the CaS(100)/cubic SrZrO₃(100) interface, fit 3 was studied in r²SCAN+rVV10 with HSE06 band edges, where its hole barrier from the film into the substrate equals 0.907 eV and its electron barrier from the substrate into the film equals -0.546 eV.

the BaO(100)/CaP(101̄0) interface was studied in r²SCAN+rVV10 with HSE06 band edges, where its hole barrier from the film into the substrate equals -2.56 eV and its electron barrier from the substrate into the film equals -0.364 eV.

the InP(110)/RbYS₂(101̄4) interface was studied in r²SCAN+rVV10 with HSE06 band edges, where its hole barrier from the film into the substrate equals 0.964 eV and its electron barrier from the substrate into the film equals -0.875 eV.

Within r²SCAN+rVV10 with HSE06 band edges, Fm-3m CsF(100) on F-43m InAs(110), fit 2 is found to have a hole barrier from the film into the substrate of -4.03 eV and an electron barrier from the substrate into the film of 3.03 eV.

the cubic C(110)/cubic GaN(110) interface was studied in r²SCAN+rVV10 with HSE06 band edges, where its hole barrier from the film into the substrate equals 0.681 eV and its electron barrier from the substrate into the film equals 2.98 eV. In the lab, C on GaN shows a Schottky barrier for holes of 1.68 eV (film, 6.9e+17 carriers per cm³, p-type; CVD monolayer graphene contact annealed at 550 C; thermionic field emission fit, contact resistance vs temperature) and a Schottky barrier for electrons of 1.24 eV (graphene contact).

R-3c GaF3(01-12) on Pca21 ZrO2(100) was studied in r²SCAN+rVV10 with HSE06 band edges, where its hole barrier from the film into the substrate equals -1.99 eV and its electron barrier from the substrate into the film equals 0.276 eV.

the BiOCl(001)/GaAs(110) interface was studied in r²SCAN+rVV10 with HSE06 band edges, where its hole barrier from the film into the substrate equals -3.00 eV and its electron barrier from the substrate into the film equals -0.944 eV.

the AlF₃(011̄2)/ferroelectric orthorhombic HfO₂(110) interface, fit 2 was studied in r²SCAN+rVV10 with HSE06 band edges, where its hole barrier from the film into the substrate equals -4.59 eV and its electron barrier from the substrate into the film equals 0.113 eV.

Within r²SCAN+rVV10 with HSE06 band edges, the CaS(100)/CdP₂(100) interface is found to have a hole barrier from the film into the substrate of -1.03 eV and an electron barrier from the substrate into the film of 0.250 eV.

P63mc CdS(11-20) on R-3c Al2O3(01-12), fit 3 was studied in r²SCAN+rVV10 with HSE06 band edges, where its hole barrier from the film into the substrate equals 1.72 eV and its electron barrier from the substrate into the film equals -4.28 eV.

Within r²SCAN+rVV10 with HSE06 band edges, the NaCl(100)/tetragonal HfO₂(100) interface, fit 2 is found to have a hole barrier from the film into the substrate of -0.541 eV and an electron barrier from the substrate into the film of -0.160 eV.

Within r²SCAN+rVV10 with HSE06 band edges, the InAs(110)/ilmenite-type CaSnO₃(011̄2) interface is found to have a hole barrier from the film into the substrate of 2.87 eV and an electron barrier from the substrate into the film of -1.64 eV.

the BaF₂(110)/B₂O₃(011̄1) interface was studied in r²SCAN+rVV10 with HSE06 band edges, where its hole barrier from the film into the substrate equals -0.175 eV and its electron barrier from the substrate into the film equals 0.145 eV.

Within r²SCAN+rVV10 with HSE06 band edges, the CaTiO₃(001)/LaTaO₄(100) interface is found to have a hole barrier from the film into the substrate of -0.217 eV and an electron barrier from the substrate into the film of -1.29 eV.

the Ba₃P₂O₈(011̄5)/BaAl₂Te₄(100) interface was studied in r²SCAN+rVV10 with HSE06 band edges, where its hole barrier from the film into the substrate equals -2.95 eV and its electron barrier from the substrate into the film equals 2.10 eV.

Within r²SCAN+rVV10 with HSE06 band edges, the LiBr(100)/Cu₂HgSiTe₄(001) interface is found to have a hole barrier from the film into the substrate of -2.70 eV and an electron barrier from the substrate into the film of 2.74 eV.